DFT results

| compound | functional | remark | result |
|---|---|---|---|
| GaP (110) covered by Sb2S3 (100) | r²SCAN+rVV10 | - | work of separation W_sep 0.37 J m-2; minimum distance across the interface d_min 2.50 Å; interfacial dipole energy -0.62 eV |
| SiO2 (110) (I-42d) covered by Cs2PtC2 (11-20) | r²SCAN+rVV10 | - | minimum distance across the interface d_min 2.28 Å |
| Pm-3m VIr3(111) on Pnma SnSe(100) | r²SCAN+rVV10 | this method failed a lab check: work of separation | work of separation W_sep 1.70 J m-2 |
| Ni2Si on H-terminated diamond(111) | r2SCAN | - | interface energy E_int 0.99 J m-2 |